Task: estimate the HSE06 hybrid DFT result for CaMgV2O7 in C2, #5.
Answer: theoretical VBM–CBM gap 4.83 eV

Q: What does HSE06 hybrid DFT give for Ca2AgSbS4 in Imma (Imma order with 46% unlike pairs)?
A: The theoretical VBM–CBM gap is 2.00 eV.

Q: What does HSE06 hybrid DFT give for V6WFe in Amm2, #38 ((001) in-plane biaxial strain of +0.5%)?
A: The theoretical VBM–CBM gap is 0.00 eV.

Task: estimate the HSE06 hybrid DFT result for GdAu2Si2 in P4/nmm, #129.
Answer: theoretical VBM–CBM gap 0.00 eV

Q: What does GGA-PBEsol give for α-molybdenum diboride in P6/mmm, #191 (uniaxial [1-100] strain of +0.5%)?
A: The theoretical VBM–CBM gap is 0.00 eV.
As measured, unstrained MoB2 (hexagonal, P6/mmm) has a band gap of 0 eV (metallic, no gap).

Q: What does mTASK give for C18H14N2S4 in P2_1/c, #14 ((100) in-plane biaxial strain of +1%)?
A: The theoretical VBM–CBM gap is 2.78 eV.

Q: What does r2SCAN meta-GGA give for LiNi5 in P-62m, #189?
A: The theoretical VBM–CBM gap is 0.00 eV.

Task: estimate the GGA-PBEsol result for K7CuO4 in Imm2 (on the lattice of K7NaO4).
Answer: theoretical VBM–CBM gap 0.00 eV

Q: What does r2SCAN meta-GGA give for Sc6TeSe in Amm2, #38?
A: The theoretical VBM–CBM gap is 0.00 eV.

Q: What does r2SCANh give for CaSbAsO6 in P-31m (on the lattice of SrSbAsO6)?
A: The theoretical VBM–CBM gap is 4.20 eV.

Q: What does PBE0 give for Bi2Sb4SeTe8 in P3m1, #156 ([1-100]–[11-20] shear strain: +4.5%)?
A: The theoretical VBM–CBM gap is 0.91 eV.

Q: What does v2-sregTM give for PdPt2Si4 in R-3m, #166 ((0001) in-plane biaxial strain of -2.4%)?
A: The theoretical VBM–CBM gap is 0.00 eV.

Task: estimate the GGA-PBEsol result for Lu3PdNi2 in P4/mmm (-2% biaxial strain in the (100) plane).
Answer: theoretical VBM–CBM gap 0.00 eV

Task: estimate the HSE06 hybrid DFT result for Ba2SrSb2 in P-3m1.
Answer: theoretical VBM–CBM gap 0.77 eV

Q: What does r2SCAN meta-GGA give for TiV4Mo in F-43m, #216?
A: The theoretical VBM–CBM gap is 0.00 eV.

Q: What does HSE06 hybrid DFT give for Cs2NbBr2I4 in I4/mmm (remark: doubtful: a missing or small moment may come from starting with too little spin, or none)?
A: The theoretical VBM–CBM gap is 0.00 eV.

Q: What does GGA-PBEsol give for Hf2NbMo3 in R-3m, #166 ((0001) in-plane biaxial strain of -1%)?
A: The theoretical VBM–CBM gap is 0.00 eV.

Q: What does PBEsol+DMFT give for InRhCo2C in P4/mmm, #123?
A: The theoretical VBM–CBM gap is 0.00 eV.

Task: estimate the LDA+SOC result for La2Ni4CuSi3 in P-4m2, #115.
Answer: theoretical VBM–CBM gap 0.00 eV

Task: estimate the TPSS result for Ca3Au2Hg2Sb4 in P-3m1.
Answer: theoretical VBM–CBM gap 0.00 eV

Q: What does HSE06 hybrid DFT give for LaSi2 in I41/amd (on the lattice of CmSi2) (remark: doubtful: it relaxed to a cell whose proportions differ from the given one's by over 8%)?
A: The theoretical VBM–CBM gap is 0.00 eV.
As measured, unstrained LaSi2 (tetragonal, I41/amd) has a band gap of 0 eV (a metal, no gap).

Task: estimate the PBEsol+U result for MgCuZn2O4 in I-42m, #121 (same cell size and shape as MgCdZn2O4).
Answer: theoretical VBM–CBM gap 1.03 eV

Task: estimate the HSE12 result for InAl4P4As in R3m, #160.
Answer: theoretical VBM–CBM gap 2.15 eV

Q: What does DFT-LDA give for scandium sesquiselenide in Fddd, #70?
A: The theoretical VBM–CBM gap is 0.51 eV.
As measured, it has a band gap of 2.13 eV.